Computed values

We ran DFT (PBEsol) on Ag-site Pd (PdAg) (site 1 of 2) in epsilon-Ag<sub>3</sub>Sn (1 in 24) and found that its density of electronic states g(E) within roughly 0.4 eV on either side of the Fermi level is 0.271 states/eV per atom.
We ran LAK on monoclinic PtPdSi [No. 12] and found that its density of electronic states g(E) within roughly 0.4 eV on either side of the Fermi level is 0.317 states/eV per atom.
We ran DFT-LDA on Mn-site Zn (ZnMn) in cubic MnFe [No. 221] (25% Zn) and found that its density of electronic states g(E) within roughly 0.4 eV on either side of the Fermi level is 1.491 states/eV per atom, its DOS spin polarization near E<sub>F</sub> is 36.17 %, its net spin magnetic moment per cell is 9.867 Bohr magnetons and its maximum atom-resolved spin moment is 1.452 Bohr magnetons.
We ran DFT (PBE) on a neutral hydrogen interstitial defect (H_i) in C1 N1 Ti3 W1 [No. 44] (30-atom simulation cell) and found that its density of electronic states g(E) within roughly 0.4 eV on either side of the Fermi level is 0.523 states/eV per atom.
When monoclinic Pt<sub>3</sub>NiSi<sub>4</sub> [No. 6] is calculated with DFT (r2SCAN), the density of electronic states g(E) within roughly 0.4 eV on either side of the Fermi level is 0.271 states/eV per atom.
We ran DFT (PBE) on a neutral H interstitial in HfZrN2 [P-1] (32-atom cell) and found that its density of electronic states g(E) within roughly 0.4 eV on either side of the Fermi level is 0.312 states/eV per atom.
When spinel CuTi<sub>2</sub>S<sub>4</sub> [No. 227] is calculated with DFT-LDA (remark: doubtful), the density of electronic states g(E) within roughly 0.4 eV on either side of the Fermi level is 0.460 states/eV per atom.
When Si-site Sn (SnSi) in C54 titanium disilicide [No. 70] (under +2.4% of biaxial strain in the (001) plane, 1 in 24) is calculated with DFT (PBE), the density of electronic states g(E) within roughly 0.4 eV on either side of the Fermi level is 0.375 states/eV per atom.
When Nb substituting for Ti (6-fold site) in Ti3C2Ge [P63/mmc] (1 in 24) is calculated with DFT (PBEsol), the density of electronic states g(E) within roughly 0.4 eV on either side of the Fermi level is 0.312 states/eV per atom.
We ran DFT (PBE) on monoclinic Zr<sub>2</sub>TiNbSi<sub>4</sub> [No. 6] and found that its density of electronic states g(E) within roughly 0.4 eV on either side of the Fermi level is 0.427 states/eV per atom.
We ran PBE+D3(BJ) on tetragonal MgCuAs [No. 129] and found that its density of electronic states g(E) within roughly 0.4 eV on either side of the Fermi level is 0.084 states/eV per atom.
When AuAg [R-3m] is calculated with DFT (PBE), the density of electronic states g(E) within roughly 0.4 eV on either side of the Fermi level is 0.284 states/eV per atom.
We ran DFT (PBEsol) on a neutral As-on-Ca antisite in CaPd2As2 [I4/mmm] (25-atom cell) and found that its density of electronic states g(E) within roughly 0.4 eV on either side of the Fermi level is 0.404 states/eV per atom.
We ran DFT-LDA on a neutral vacancy on the In sublattice (VIn) in hafnium indium carbide MAX phase (32-atom cell) and found that its density of electronic states g(E) within roughly 0.4 eV on either side of the Fermi level is 0.370 states/eV per atom.
When Sn-site Sb (SbSn) in trigonal ZrSnSe<sub>3</sub>Te [No. 156] (1 in 4) is calculated with PBE+D3(BJ), the density of electronic states g(E) within roughly 0.4 eV on either side of the Fermi level is 0.243 states/eV per atom.
We ran DFT (PBE) on neutral interstitial N (N<sub>i</sub>) in orthorhombic Zr<sub>2</sub>CN [No. 47] (under +3% of biaxial strain in the (100) plane ({110} on the underlying cubic axes), 32-atom cell) and found that its density of electronic states g(E) within roughly 0.4 eV on either side of the Fermi level is 0.269 states/eV per atom.
When Co-site Pt (PtCo) (next to 12 Co) in tetragonal FeCo<sub>3</sub> [No. 123] (1 in 24) is calculated with DFT (r2SCAN), the density of electronic states g(E) within roughly 0.4 eV on either side of the Fermi level is 0.746 states/eV per atom, the DOS spin polarization near E<sub>F</sub> is -66.53 %, the net spin magnetic moment per cell is 64.96 Bohr magnetons and the maximum atom-resolved spin moment is 2.917 Bohr magnetons.
When Al-site Zn (ZnAl) (next to 8 Al and 4 Ta) in tetragonal ordered Ta<sub>0.5</sub>Nb<sub>0.5</sub>Al<sub>3</sub> [No. 123] (8.33% Zn) is calculated with DFT (PBEsol), the density of electronic states g(E) within roughly 0.4 eV on either side of the Fermi level is 0.226 states/eV per atom.
We ran DFT (PBEsol) on Au substituting for Pd in Pd [Fm-3m] (1 in 27) (remark: doubtful) and found that its density of electronic states g(E) within roughly 0.4 eV on either side of the Fermi level is 1.598 states/eV per atom.
When a neutral vacancy on the Mg sublattice (VMg) in tetragonal MgNiH<sub>2</sub> [No. 123] (under +1% of biaxial strain in the (001) plane (on the ordered crystal's own axes), 32-atom cell) is calculated with vdW-DF-cx, the density of electronic states g(E) within roughly 0.4 eV on either side of the Fermi level is 0.178 states/eV per atom.
We ran DFT (PBE) on Al-site Sn (SnAl) in D03 triiron aluminide (25% Sn) and found that its density of electronic states g(E) within roughly 0.4 eV on either side of the Fermi level is 0.893 states/eV per atom, its DOS spin polarization near E<sub>F</sub> is -39.94 %, its net spin magnetic moment per cell is 24.24 Bohr magnetons and its maximum atom-resolved spin moment is 2.514 Bohr magnetons.
We ran DFT (PBE) on a neutral Ni-on-Si antisite in ScNi2Si2 [I4/mmm] (25-atom cell) and found that its density of electronic states g(E) within roughly 0.4 eV on either side of the Fermi level is 0.684 states/eV per atom.
When Si-site Al (AlSi) (next to 4 Hf, 2 Si and 3 Ti) in monoclinic ordered Hf<sub>0.5</sub>Ti<sub>0.5</sub>Si [No. 11] (6.25% Al) is calculated with DFT (PBE), the density of electronic states g(E) within roughly 0.4 eV on either side of the Fermi level is 0.384 states/eV per atom.
When Ti<sub>5</sub>Al<sub>2</sub>C<sub>3</sub> MAX phase is calculated with DFT (PBEsol), the density of electronic states g(E) within roughly 0.4 eV on either side of the Fermi level is 0.353 states/eV per atom.